First-principles data

According to DFT-r2SCAN, trigonal Al2Ba3O8Zr in P-3m1, #164 has a 11 component of the elastic stiffness tensor in Voigt notation of 213 GPa, a 12 component of the elastic stiffness tensor in Voigt notation of 65.3 GPa, a 13 component of the elastic stiffness tensor in Voigt notation of 50.5 GPa, a 33 component of the elastic stiffness tensor in Voigt notation of 229 GPa, a 44 component of the elastic stiffness tensor in Voigt notation of 41.3 GPa and a 14 component of the elastic stiffness tensor in Voigt notation of -11.3 GPa.